CuNiF5 [P-1] was studied in r2SCAN+U, where its volume equals 12.2 Å³ per atom. Electrons in the conduction band of cubic Al₄Sb₃As [P4̄3m] was studied in r2SCAN with spin–orbit coupling, where its Seebeck coefficient at 600 K (doping 1e+18 per cm³) equals -414 μV/K, its Seebeck coefficient at 600 K (doping 1e+19 per cm³) equals -236 μV/K and its Seebeck coefficient at 600 K (doping 1e+20 per cm³) equals -138 μV/K. Within r2SCAN+U, rhombohedral gadolinium chromium borate is found to have a net moment of 0.80 μB per atom. Holes in rhombohedral Ba₃ZnO₄ [R3̄c] was studied in r2SCAN with spin–orbit coupling, where its highest power factor over relaxation time (300 K) equals 19 ×10¹⁰ W/(m K² s), its highest power factor over relaxation time (600 K) equals 35 ×10¹⁰ W/(m K² s) and its highest power factor over relaxation time (900 K) equals 42 ×10¹⁰ W/(m K² s). hexagonal ScZrSnC [P6₃mc] was studied in PBEsol with spin–orbit coupling, where its plasma energy equals 3.6 eV, its root mean square Fermi speed equals 0.59 ×10⁶ m/s, its coupling weighted logarithmic mean phonon energy equals 25 meV, its coupling weighted root mean square phonon energy equals 36 meV, its lambda times mean square phonon energy equals 230 meV² and its phonon energy below which half of lambda lies equals 25 meV. Holes in chalcopyrite AgGaSe2 [I-42d] was studied in HSE06 with spin–orbit coupling, where its Seebeck coefficient at 900 K (doping 1e+18 per cm³) equals 677 μV/K, its Seebeck coefficient at 900 K (doping 1e+19 per cm³) equals 480 μV/K, its Seebeck coefficient at 900 K (doping 1e+20 per cm³) equals 292 μV/K and its Seebeck coefficient at 900 K (doping 1e+21 per cm³) equals 140 μV/K. Holes in cubic GeSi₇ [P4̄3m] was studied in HSE06 with spin–orbit coupling, where its Seebeck coefficient at 600 K (doping 1e+18 per cm³) equals 593 μV/K, its Seebeck coefficient at 600 K (doping 1e+19 per cm³) equals 396 μV/K, its Seebeck coefficient at 600 K (doping 1e+20 per cm³) equals 210 μV/K and its Seebeck coefficient at 600 K (doping 1e+21 per cm³) equals 67 μV/K. orthorhombic KSbF₄ [Pmmn] was studied in r²SCAN, where its strongest infrared line equals 241 cm-1, its strongest infrared line's intensity equals 151 km/mol, its total infrared intensity equals 1685 km/mol and its highest polar longitudinal frequency equals 569 cm-1.